compound & system & functional & remark & isotropic ²⁷Al HFCC [MHz] & ²⁷Al anisotropic hyperfine constant b (A∥ = a + 2b) [MHz] \\
\hline
AlN (aluminium nitride) & Hf$_{Al}$-Be$_{Al}$ associate, charge -1, spin 1/2, about C1 symmetry, nucleus: Al with 4 N at 1.87 to 1.90 Å, 3.35 Å from the atom with the most spin & PBEsol on HSE06 geometries & the isotropic part lacks core polarization & 49.4 & 1.71 \\